Calculated properties

Compound; Symmetry; Functional; Energy above the lowest-energy combination of other phases [meV per atom]
triclinic Ni7In2Si8O26; P1, no. 1; r2SCAN+U; 51
monoclinic Lu(OH)Cl2; P21/m, no. 11; r2SCAN+D4; -8
monoclinic BaSiH3; C2/m, no. 12; hybrid DFT (HSE06); 50
triclinic Fe7O9F3; P1, no. 1; r2SCAN+U; 26
Cs2LiInF6; R-3m; DFT (r2SCAN); 11
triclinic CsKTeI4; P-1, no. 2; DFT (r2SCAN); 51
TlGd3O6; C2/m; DFT (r2SCAN); 7
monoclinic V5F12; P2, no. 3; r2SCAN+U; 23